First-principles data

[PET-MAD-S 1.6+D3(BJ) (machine-learned potential)] ClCsF (I4/mmm, tetragonal): elastic stiffness constant C44 = 6.98 GPa, isotropic Poisson ratio (VRH) = 0.313, speed of sound (longitudinal, polycrystalline) = 3.094 km/s, polycrystalline transverse sound velocity = 1.613 km/s, Debye temperature ΘD from the average sound velocity = 176.4 K
[MACE-MPA-0 (machine-learned potential)] GeLaORh (P4/nmm, tetragonal): elastic stiffness constant C44 = 35.44 GPa, isotropic Poisson ratio (VRH) = 0.309, speed of sound (longitudinal, polycrystalline) = 4.783 km/s, polycrystalline transverse sound velocity = 2.516 km/s, Debye temperature ΘD from the average sound velocity = 317.9 K
[HSE06] BaCaOSb₂Sr₂ (I4mm, tetragonal): elastic stiffness constant C44 = 21.24 GPa, ΔH_mix relative to BaSr₃Sb₂O (I4mm) and BaCa₃Sb₂O (I4mm) = 45.50 meV/atom, isotropic Poisson ratio (VRH) = 0.229, speed of sound (longitudinal, polycrystalline) = 3.828 km/s, polycrystalline transverse sound velocity = 2.271 km/s, Debye temperature ΘD from the average sound velocity = 237.7 K
[PET-MAD-S 1.6 (machine-learned potential)] Ge₂MgSrZn (I-4m2, tetragonal): elastic stiffness constant C44 = 37.38 GPa, isotropic Poisson ratio (VRH) = 0.222, speed of sound (longitudinal, polycrystalline) = 4.523 km/s, polycrystalline transverse sound velocity = 2.703 km/s, Debye temperature ΘD from the average sound velocity = 319.4 K